## Si in place of one Ni atom 0.7 Å below the Si-terminated NiSi2(111) surface
r²SCAN+rVV10 on rescaled rev-vdW-DF2 geometries results
remark: the same calculation in rev-vdW-DF2 missed its lab check on pure metals
incorporation energy of Si in place of Ni with respect to crystalline Si and ferromagnetic crystalline Ni: 2.46 eV
segregation energy relative to the equivalent site 3.8 Å below the surface (negative if this site is favored): -1.02 eV

## OH-terminated amorphous Al2O3 (7.2 OH nm⁻²), reaction O-H* + SiMe2Cl2 → O-SiMe2Cl* + HCl (SiMe2Cl2 = dichlorodimethylsilane), in-plane cell area 1.11 nm², pressure of the gas 10 Pa
transition-state theory on ωB97M-V//r²SCAN+rVV10 results
remark: r2SCAN+rVV10 missed its lab check on sticking probabilities; one patch of a glass that a learned potential made; the slab has a lower form
lg of the reactive collision probability at the surface at 250 °C: 0.0

## gas-phase dissociative electron attachment e⁻ + MoO2Cl(OtBu) → MoO2(OtBu) + Cl⁻
B2GP-PLYP-D3(BJ)//ωB97X-D3(BJ) results
remark: not checked against measurements
thermodynamic threshold energy at 0 K: 0.96 eV

## cubic In2O3, substitutional Mo on the In site, lowest-energy structure taken separately for each charge
DD-r²SCAN results
remark: not checked against measurements
relaxation volume for q = +1, E_F at the VBM: -3.7 Å³
relaxation volume at charge +1, Fermi level at the bottom of the conduction band: 2.0 Å³

## amorphous phase of In-Ga-Zn-O with 2:3:1 cation stoichiometry, metal with a share of the trapped electrons at an O vacancy holding one H (charge -1; with two electrons trapped on metals)
HSE06 on r²SCAN geometries results
remark: such values missed their lab check; a learned potential made the glass; most sites may ionize in a larger cell; most sites are probably less stable than at charge +1
absolute ⁷¹Ga C_Q (mean of 5 sites where that metal is Ga): 23.5 MHz
lower end of the range of unsigned ⁷¹Ga quadrupole couplings C_Q at 5 such gallium sites: 17.1 MHz
upper end of the range of unsigned ⁷¹Ga quadrupole couplings C_Q at 5 such gallium sites: 29.4 MHz
1σ dispersion of the absolute quadrupole coupling constant C_Q of gallium-71 over 5 sites occupied by gallium: 5.3 MHz

## beta-Si3N4 in P63/m, Mg on Si's site, charge -1, spin 1/2, about Cs symmetry, nucleus: Mg with 4 N at 1.93 to 2.01 Å, part of the defect, 2.01 Å from the atom with the most spin
PBEsol on HSE06 geometries results
remark: the isotropic part lacks core polarization
isotropic part of the ²⁵Mg hyperfine tensor: 2.15 MHz
anisotropic ²⁵Mg hyperfine coupling constant b (A∥ = a + 2b): -0.14 MHz

## gas-phase reaction e + SiHF3 → SiF3 + H⁺ + 2e
B2GP-PLYP-D3(BJ)//ωB97X-D3(BJ) results
remark: not checked against measurements
thermodynamic threshold energy at 0 K: 17.75 eV

## gas-phase reaction SnH3(OtBu) → SnH3(OH) + Me2C=CH2
transition-state theory on ωB97M-V//PBE0-D3(BJ) results
remark: not checked against measurements
log10(k∞/s⁻¹) at 200 °C: -13.2
log10(k∞/s⁻¹) at 300 °C: -8.4
log10(k∞/s⁻¹) at 400 °C: -5.1

## ZrAl3 in I4/mmm, (001) surface, outer planes as cut: Al2/Zr/Al/Al2 at depths of 0.0/2.1/2.2/4.3 Å, axes: 4.0 × 4.0 × 17.3 Å
rev-vdW-DF2 results
remark: not checked against measurements
workfunction: 4.42 eV
lab value: ZrAl3 (phase not stated): work function 3.31 eV (1400 K, approximate)

## amorphous HfO2 with a surface OH density of 6.7 nm⁻², W atom (bonded to 6 F, and to O of the surface) of intact adsorbed WF6, surface coverage 0.84 nm⁻²
r²SCAN+rVV10 results
remark: one small patch, and a learned potential made the glass; partly dissociated, with a bond stretched by over 18%; a bond of the surface opens
shortest W–F bond length: 1.85 angstrom
largest bond length d(W–F): 2.18 angstrom
W(adsorbate)-O(surface) bond distance: 1.76 angstrom
z coordinate relative to the highest non-hydrogen atom of the slab without adsorbate: 0.1 angstrom

## amorphous phase of In-Ga-Zn-O with 1:2:1 cation stoichiometry, In atom (bonded to 5 O; 3.90 Å from the defect) at an O vacancy holding one H (charge +1; as H on metal; the missing O was bonded to 3 In and 1 Ga; nearest metals In at 1.9 Å, In at 2.5 Å, In at 2.6 Å, Ga at 2.7 Å and Zn at 3.0 Å)
r2SCAN results
remark: not checked against measurements; a learned potential made the glass; includes a lasting rearrangement of the glass; without the cell's charged background, about 0.2 eV higher per unit of positive charge; with the core hole its sign may differ
ΔE_B(In 1s, initial state) with respect to the pristine-film In average: -0.23 eV
initial-state In 1s core-level shift (CLS) from the same atom's binding energy in the pristine structure: -0.17 eV

## amorphous phase of In-Ga-Zn-O with 10:1:1 cation stoichiometry, Ga atom (bonded to 4 O; 3.84 Å from the defect) at an O vacancy (charge 0; the missing O was bonded to 3 In; nearest metals In at 1.4 Å, In at 2.1 Å, In at 2.2 Å, In at 3.2 Å and In at 3.6 Å)
HSE06 on r²SCAN geometries results
remark: such values missed their lab check; a learned potential made the glass
nuclear quadrupole coupling constant C_Q of ⁷¹Ga: -11.2 MHz

## gaseous SiFBrI2⁻, doublet, anion of: bromofluorodiiodosilane
ωB97X-D3(BJ) results
net atomic charge of silicon in the Hirshfeld scheme: 0.15 e
net atomic charge of fluorine in the Hirshfeld scheme: -0.23 e
net atomic charge of bromine in the Hirshfeld scheme: -0.23 e
charge on each iodine atom by Hirshfeld partitioning: -0.34 e
Hirshfeld spin density on Si: 0.38
Hirshfeld spin density on F: 0.01

## asymmetric 40.5° grain boundary (5 -14 3)/(-5 -13 6) (Σ23) in bcc Mo
LAK + Landauer transport results
remark: the same calculation in r2SCAN missed its lab check
ASR (area-specific resistance): 0.974 fΩ m²
average reflection probability R for electrons incident from the (5 -14 3) grain: 53.7 %
average reflection probability R for electrons incident from the (-5 -13 6) grain: 52.9 %
Landauer conductance per unit area: 0.5474 ×10¹⁵ S/m²

## adsorbed NH3 on Hf/N-terminated HfN(100)
optB88-vdW//rev-vdW-DF2 results
remark: the same calculation in rev-vdW-DF2 missed its lab check on binding energies; the program warned about an electronic state
ΔG of adsorption at 200 °C and a pressure of 10 Pa, harmonic adsorbate model: -0.02 eV
ΔG of adsorption at 300 °C and a pressure of 10 Pa, harmonic adsorbate model: 0.19 eV
ΔG of adsorption at 400 °C and a pressure of 10 Pa, harmonic adsorbate model: 0.40 eV

## gas-phase dissociation Ni(CO)3(thf) → Ni(CO)3 + THF, thf: tetrahydrofuran
r²SCAN-D4//ωB97X-D3(BJ) results
remark: not checked against measurements
bond dissociation energy at 0 K: 0.58 eV